DFT results

| formula | symmetry | case | method | result |
|---|---|---|---|---|
| HfThCl8 | I-4m2 | +0.5% biaxial strain in the (110) plane | r2SCAN meta-GGA | strain normal to the (110) plane -0.424 % |
| Sr$_{2}$ZnN$_{2}$ | C2/m, No. 12 | - | r2SCAN meta-GGA | formation energy -0.61 eV per atom |